Simulation summary

compound  symmetry  case  theory  result
caesium tin chloride (CsSnCl3)  No. 221  at the lattice parameters of CsGeCl3  PET-OMat-S (machine-learned potential)  arithmetic mean of the Voigt and Reuss shear moduli 12.68 GPa; isotropic Young's modulus in the Voigt–Reuss–Hill (VRH) scheme 34.66 GPa; second-order elastic constant C11 92.80 GPa; second-order elastic constant C12 18.53 GPa; second-order elastic constant C44 4.93 GPa; ν_VRH 0.367
Nb3Ag intermetallic  No. 10  -  r2SCAN meta-GGA  average first-shell bond length around the Nb site 3.014 Å